First-principles data

Calculations on a (2-1-12) slab of CuCdI3 (P-31m) with r2SCAN+rVV10 yield a specific surface energy of 0.2 J/m^2.
With r2SCAN+rVV10, we obtain for a (110) slab of LiPdTe (F-43m) a specific surface energy of 0.8 J/m^2.
With r2SCAN+rVV10, we obtain for a (101) slab of KH4F5 (I-42m) a specific surface energy of 0.2 J/m^2.
With GGA-PBE, we obtain for a (10-11) slab of hcp Re (P6_3/mmc) a specific surface energy of 3.4 J/m^2.
Calculations on a (10-14) slab of KCoS2 (R-3m) (spin polarisation off) with r2SCAN+rVV10 yield a specific surface energy of 0.5 J/m^2.
With r2SCAN+rVV10, we obtain for a (100) slab of ThRhSb (F-43m) a specific surface energy of 1.3 J/m^2.
With GGA-PBE, we obtain for a (100) slab of VCr (P4/nmm) (spin polarisation off) a specific surface energy of 3.2 J/m^2.
With GGA-PBE, we obtain for a (111) slab of Th3Pa (Pm-3m) a specific surface energy of 1.2 J/m^2.
Calculations on a (100) slab of HfZr2 (C2/m) with r²SCAN yield a specific surface energy of 1.9 J/m^2.
With r²SCAN, we obtain for a (10-12) slab of AcPdGe (P-6m2) a specific surface energy of 1.1 J/m^2.
With r²SCAN, we obtain for a (212) slab of Nb2OsB2 (P4/mnc) a specific surface energy of 2.9 J/m^2.
With GGA-PBE, we obtain for a (331) slab of LiPt2Ga (Fm-3m) a specific surface energy of 1.1 J/m^2.
With r2SCAN+rVV10, we obtain for the (001) surface of perovskite SrHfS3 (Pnma) a specific surface energy of 0.8 J/m^2.
In the lab, Sn (I41/amd) shows a mean surface energy of 0.685 J/m² (in Sn vapour, wire stretching). Calculations on a (100) slab of diamond cubic Sn with GGA-PBE yield a specific surface energy of 0.5 J/m^2.
With r2SCAN+rVV10, we obtain for a (10-12) slab of BaAgBi (P6_3/mmc) a specific surface energy of 0.7 J/m^2.
Calculations on a (11-20) slab of BaIr (P6_3/mmc) with GGA-PBE yield a specific surface energy of 0.7 J/m^2.